Task: estimate the DFT-LDA result for a Ba dopant on a Sr site (site 2 of 2) in trigonal As4Cu4Sr3 in P-3m1 (1 in 9).
Answer: density of states within about 0.4 eV of the Fermi level 0.379 states/eV per atom